Calculated properties

1. La2Lu2SiGeO [#107], 1 + 1 superlattice: DFT (r2SCAN) ρ 7.606 g/cm3, mean NN distance 2.633 Å, lattice parameter a 4.478 Å, unit cell dimension c 16.21 Å, average nearest-neighbor distance around Ge (CN = 9) 3.164 Å, average nearest-neighbor distance around Si (CN = 9) 3.146 Å
2. NbS2 (niobium disulfide) [#160]: r²SCAN+D3(BJ) ρ 4.528 g/cm3, mean NN distance 2.471 Å, lattice parameter a 3.350 Å, unit cell dimension c 35.54 Å, average nearest-neighbor distance around Nb (CN = 6) 2.472 Å [experimental value: NbS2 (rhombohedral, R3m): density = 4.4 g/cm³ (298 K)]
3. Co2Cu3Pd3 [#59], 2 + 2 superlattice: DFT (r2SCAN) ρ 10.10 g/cm3, mean NN distance 2.521 Å, lattice parameter a 3.827 Å, unit cell dimension b 7.660 Å, unit cell dimension c 7.042 Å, average nearest-neighbor distance around Cu (CN = 12) 2.597 Å
4. HfPdRuCu [#123], 2 + 2 superlattice: DFT (r2SCAN) ρ 12.53 g/cm3, mean NN distance 2.681 Å, lattice parameter a 4.015 Å, unit cell dimension c 14.79 Å, average nearest-neighbor distance around Ru (CN = 12) 2.740 Å, average nearest-neighbor distance around Pd (CN = 12) 2.793 Å
5. Cu2C2N2SeS [#6], 1 + 1 superlattice: hybrid DFT (HSE06) ρ 3.140 g/cm3, mean NN distance 1.496 Å, lattice parameter a 5.995 Å, unit cell dimension b 3.997 Å, unit cell dimension c 6.933 Å, angle between the a and c axes of the conventional cell 112.5 degrees
6. TiCuAu [P6/mmm], 2 + 2 superlattice: DFT (r2SCAN) ρ 11.18 g/cm3, mean NN distance 2.522 Å, lattice parameter a 4.502 Å, unit cell dimension c 10.43 Å, average nearest-neighbor distance around Au (CN = 11) 2.800 Å, average nearest-neighbor distance around Cu (CN = 11) 2.741 Å
7. Ca2MgH6 [#164]: hybrid DFT (HSE06) ρ 1.963 g/cm3, mean NN distance 2.017 Å, lattice parameter a 5.282 Å, unit cell dimension c 3.868 Å, average nearest-neighbor distance around Ca (CN = 12) 2.511 Å
8. Ta3Nb3Pt2 [#148], 2 + 2 superlattice: DFT (r2SCAN) ρ 14.58 g/cm3, mean NN distance 2.639 Å, lattice parameter a 7.305 Å, unit cell dimension c 17.91 Å, average nearest-neighbor distance around Nb (CN = 14) 3.003 Å, average nearest-neighbor distance around Ta (CN = 14) 3.003 Å
9. RbCsKCu3P2 [#166], 2 + 2 superlattice: hybrid DFT (HSE06) ρ 3.947 g/cm3, mean NN distance 2.748 Å, lattice parameter a 6.056 Å, unit cell dimension c 40.54 Å, average nearest-neighbor distance around K (CN = 14) 3.600 Å, average nearest-neighbor distance around Cs (CN = 14) 3.621 Å
10. MnFePtNi3 [Pmmm], 1 + 1 superlattice: DFT (PBEsol) ρ 11.27 g/cm3, mean NN distance 2.497 Å, lattice parameter a 2.619 Å, unit cell dimension b 5.245 Å, unit cell dimension c 10.34 Å, average nearest-neighbor distance around Fe (CN = 12) 2.522 Å
11. Au2NiRhO4 [#166], 2 + 2 superlattice: DFT (r2SCAN) ρ 10.62 g/cm3, mean NN distance 2.019 Å, lattice parameter a 3.029 Å, unit cell dimension c 73.14 Å, average nearest-neighbor distance around Rh (CN = 6) 2.034 Å, average nearest-neighbor distance around Ni (CN = 6) 1.994 Å
12. Sc2AuCd [P4/mmm]: DFT (r2SCAN) ρ 8.079 g/cm3, mean NN distance 2.960 Å, lattice parameter a 3.462 Å, unit cell dimension c 6.849 Å, average nearest-neighbor distance around Cd (CN = 14) 3.218 Å
13. Sn2MoWO8 [#44], 1 + 1 superlattice: DFT (r2SCAN) ρ 7.489 g/cm3, mean NN distance 2.013 Å, lattice parameter a 6.629 Å, unit cell dimension b 6.685 Å, unit cell dimension c 6.457 Å, average nearest-neighbor distance around Mo (CN = 6) 2.088 Å
14. WFeCo4 [#216]: DFT (PBEsol) ρ 11.79 g/cm3, mean NN distance 2.403 Å, lattice parameter a 6.447 Å, average nearest-neighbor distance around W (CN = 16) 2.703 Å
15. Zr2Ti2TeSSe6 [#6], 1 + 1 superlattice: r²SCAN+D3(BJ) ρ 5.169 g/cm3, mean NN distance 2.602 Å, lattice parameter a 6.370 Å, unit cell dimension b 3.672 Å, unit cell dimension c 12.52 Å, angle between the a and c axes of the conventional cell 90.09 degrees
16. NaCuMnTeSe [#156], 3 + 3 superlattice: hybrid DFT (HSE06) ρ 4.847 g/cm3, mean NN distance 2.713 Å, lattice parameter a 4.291 Å, unit cell dimension c 22.44 Å, average nearest-neighbor distance around Te (CN = 4) 2.691 Å, average nearest-neighbor distance around Se (CN = 4) 2.607 Å
17. Ag2ScInS4 [#17], 2 + 2 superlattice: hybrid DFT (HSE06) ρ 4.247 g/cm3, mean NN distance 2.486 Å, lattice parameter a 5.877 Å, unit cell dimension b 11.46 Å, unit cell dimension c 5.851 Å, average nearest-neighbor distance around In (CN = 4) 2.471 Å
18. CdSiAsP [#81], 2 + 2 superlattice: hybrid DFT (HSE06) ρ 4.541 g/cm3, mean NN distance 2.374 Å, lattice parameter a 5.802 Å, unit cell dimension c 10.71 Å, average nearest-neighbor distance around P (CN = 4) 2.427 Å, average nearest-neighbor distance around As (CN = 4) 2.490 Å
19. YbNiPtAs2 [Cmme], 1 + 1 superlattice: DFT (r2SCAN) ρ 10.91 g/cm3, mean NN distance 2.557 Å, lattice parameter a 5.555 Å, unit cell dimension b 6.332 Å, unit cell dimension c 9.981 Å, average nearest-neighbor distance around Ni (CN = 4) 2.355 Å
20. GdYRu2Pd2 [#44], 1 + 1 superlattice: DFT (PBEsol) ρ 10.32 g/cm3, mean NN distance 2.732 Å, lattice parameter a 5.043 Å, unit cell dimension b 5.346 Å, unit cell dimension c 7.888 Å, average nearest-neighbor distance around Y (CN = 16) 3.157 Å
21. EuLiTeH [#129]: DFT (PBEsol) ρ 6.163 g/cm3, mean NN distance 2.568 Å, lattice parameter a 4.234 Å, unit cell dimension c 8.642 Å, average nearest-neighbor distance around H (CN = 4) 2.390 Å
22. BiSeCl (bismuth selenochloride) [#186]: r²SCAN+D3(BJ) ρ 6.025 g/cm3, mean NN distance 2.866 Å, lattice parameter a 4.099 Å, unit cell dimension c 12.25 Å, average nearest-neighbor distance around Cl (CN = 3) 2.935 Å
23. Pb3SeSI2 [Cm], 1 + 1 superlattice: DFT (r2SCAN) ρ 6.401 g/cm3, mean NN distance 2.965 Å, lattice parameter a 14.28 Å, unit cell dimension b 4.351 Å, unit cell dimension c 8.346 Å, angle between the a and c axes of the conventional cell 99.15 degrees
24. TbYCuInC [#47], 3 + 3 superlattice: DFT (PBEsol) ρ 7.654 g/cm3, mean NN distance 2.387 Å, lattice parameter a 3.870 Å, unit cell dimension b 4.951 Å, unit cell dimension c 14.88 Å, average nearest-neighbor distance around Y (CN = 2) 2.500 Å
25. CuNi [#187], 1 + 1 superlattice: DFT (PBEsol) ρ 9.402 g/cm3, mean NN distance 2.467 Å, lattice parameter a 2.467 Å, unit cell dimension c 4.097 Å, average nearest-neighbor distance around Ni (CN = 12) 2.481 Å, average nearest-neighbor distance around Cu (CN = 12) 2.481 Å
26. MgCdScN [#13], 2 + 2 superlattice: DFT (r2SCAN) ρ 4.513 g/cm3, mean NN distance 2.402 Å, lattice parameter a 7.800 Å, unit cell dimension b 6.631 Å, unit cell dimension c 5.750 Å, angle between the a and c axes of the conventional cell 104.5 degrees
27. SbRh3 [#221]: DFT (r2SCAN) ρ 11.81 g/cm3, mean NN distance 2.776 Å, lattice parameter a 3.926 Å, average nearest-neighbor distance around Sb (CN = 12) 2.776 Å
28. Ca2Pd4SnGeSi2 [#99], 1 + 1 superlattice: DFT (r2SCAN) ρ 6.599 g/cm3, mean NN distance 2.609 Å, lattice parameter a 4.311 Å, unit cell dimension c 10.20 Å, average nearest-neighbor distance around Ge (CN = 5) 2.517 Å, average nearest-neighbor distance around Sn (CN = 5) 2.659 Å
29. LuKF4 [P4/mmm]: DFT (PBEsol) ρ 5.496 g/cm3, mean NN distance 2.321 Å, lattice parameter a 3.773 Å, unit cell dimension c 6.155 Å, average nearest-neighbor distance around Lu (CN = 8) 2.259 Å [experimental value: LuKF4 (phase not stated): density = 5.2 g/cm³]
30. Hf2MnIr [#225]: DFT (PBEsol) ρ 15.65 g/cm3, mean NN distance 2.751 Å, lattice parameter a 6.353 Å, average nearest-neighbor distance around Mn (CN = 8) 2.751 Å
31. Au4In4BiSb [#164], 2 + 2 superlattice: DFT (r2SCAN) ρ 10.65 g/cm3, mean NN distance 2.823 Å, lattice parameter a 4.509 Å, unit cell dimension c 27.93 Å, average nearest-neighbor distance around Sb (CN = 6) 2.991 Å, average nearest-neighbor distance around Bi (CN = 6) 3.078 Å
32. Mn4BC [P4/mcc], 1 + 1 superlattice: DFT (PBEsol) ρ 8.003 g/cm3, mean NN distance 2.076 Å, lattice parameter a 4.854 Å, unit cell dimension c 4.273 Å, average nearest-neighbor distance around B (CN = 10) 2.132 Å, average nearest-neighbor distance around C (CN = 10) 2.079 Å